α-Al₂O₃(11̄02) fluorinated to 8.2 terminal F and 8.2 bridging F per nm², etch step *AlF + *O + HF(g) + HF(g) → *AlF-F + *O-H + HF(g), where F is shared with Al (HF splitting its H-F bond over AlF and O, with a second HF as the proton's relay), at a site with one Al that starts bonded to O at 1.83, O at 1.85, O at 1.88, O at 1.94, O at 2.00 and F at 1.93 Å, 1.22 nm² cell
functional: r2SCAN+rVV10
remark: the saddle covers only a later part of the step; the surface is metastable, as it has a lower form; charges from the smooth valence density
Bader charge of the reacting Al atom at the transition state: 2.51 e
Bader charge of the reacting O atom at the transition state: -1.54 e

otherwise clean AlSb(110) surface, reaction H* + H* → H2(g) (recombinative desorption) at two top atoms that face each other across a trough (Al-H and Sb-H), periodic surface cell, 1.61 nm²
functional: r2SCAN+rVV10
Bader charge of the reacting Al atom at the transition state: 1.84 e
Bader charge of the reacting Sb atom at the transition state: -1.24 e